{"formula": "the gas-phase dissociative ionization e⁻ + SeH(NH2) → Se(NH2)⁺ + H + 2 e⁻", "xc": "CCSD(T)//ωB97X-D3(BJ)", "remark": "not checked against measurements", "thermochemical threshold Eth(0 K) [eV]": 11.31}
{"formula": "dissociative attachment process e + IrF(CO)₃ → F + Ir(CO)₃⁻ in the gas phase", "xc": "B2GP-PLYP-D3(BJ)//ωB97X-D3(BJ)", "remark": "not checked against measurements", "thermochemical threshold Eth(0 K) [eV]": 1.86}
{"formula": "ion-pair production in the gas phase (e + POI₂ → POI⁺ + I⁻ + e)", "xc": "CCSD(T)//ωB97X-D3(BJ)", "remark": "not checked against measurements", "thermochemical threshold Eth(0 K) [eV]": 7.19}
{"formula": "gas-phase dissociative electron attachment e⁻ + MnCp(OH) → MnCp + OH⁻", "xc": "B2GP-PLYP-D3(BJ)//ωB97X-D3(BJ)", "remark": "not checked against measurements", "thermochemical threshold Eth(0 K) [eV]": 2.41}